Ta (Im-3m), substitutional V on the Ta site at the 1/2⟨111⟩ edge dislocation, b = 1/2⟨111⟩, line direction ⟨112⟩, slip plane (110), defect spacing of 8.0 Å along the line by GGA-PBEsol → distance from V to its nearest atom (at the core) 2.47 Å, Löwdin charge of V (at the core) 0.34 e, distance of its best site from the core's centre 1.2 Å, excess Voronoi volume of its best site in the clean core -3.2 %